gallium zinc oxide (amorphous, 5 Ga per 1 Zn), O atom (bonded to 2 Ga and 1 Zn; 2.80 Å from the defect) at an O vacancy (charge 0; the missing O was bonded to 3 Ga; nearest metals Ga at 1.5 Å, Ga at 1.6 Å, Ga at 2.2 Å, Ga at 3.1 Å and Zn at 3.5 Å) by DFT (r2SCAN) (remark: not checked against measurements; a learned potential made the glass; with the core hole its sign may differ) => initial-state ΔBE(O 1s) vs. the O mean in the defect-free film -0.72 eV, initial-state oxygen 1s core-electron binding energy minus that of the same atom without the defect -0.21 eV
an O vacancy with 2 N in place of 2 O beside it near the interface of orthorhombic Hf0.5Zr0.5O2(100) on amorphous Al2O3, 0.0 Å into the amorphous Al2O3 from interface 1 by hybrid DFT (HSE06) (remark: one site in one model; this method missed its lab check) => isotropic N-14 hyperfine coupling constant of the atom with the largest spin density, charge state +1 20.1 MHz
Si(100)-(2×1), with one H on each dimer atom, after adding 5.1 HF per nm², one impact of a neutral 25 eV Ar atom, incident along the normal, on a line that passes 1.55 Å from F 0.4 Å above the top and 1.44 Å from Si 0.5 Å below the top, slab at 0 K by r2SCAN molecular dynamics (remark: one trajectory, not a mean) => highest recoil energy among the slab's fluorine atoms 2.97 eV
BiSbTe3 (space group P2/m), interstitial Pt, an ordered alloy by DD-RSH-CAM => d_NN(Pt–Sb) at q = 0 2.55 angstrom